First-principles data

r²SCAN+rVV10 run on ZnIn2Se3S in P1 finished: √⟨u²⟩ per Cartesian component for Zn at 0 K = 0.050 Å, √⟨u²⟩ per Cartesian component for In at 0 K = 0.042 Å, √⟨u²⟩ per Cartesian component for Se at 0 K = 0.045 Å, √⟨u²⟩ per Cartesian component for S at 0 K = 0.054 Å
r²SCAN+SOC run on Mn2ZnAl in P4/mmm finished: magnetic anisotropy energy density = -0.065 MJ/m³, magneto-crystalline anisotropy energy E_MCA = -0.011 meV per magnetic atom
DFT-r2SCAN run on beta-TiFeH in Pmma finished: spin-wave stiffness coefficient = 882 meV Å², A_exch = 12 pJ/m
r²SCAN with HSE06 band edges run on a-SiO2/Si(111) insulator-semiconductor interface (remark: the glass was annealed by switching bonds; doubtful; this method missed its lab check) finished: internal photoemission threshold = 3.82 eV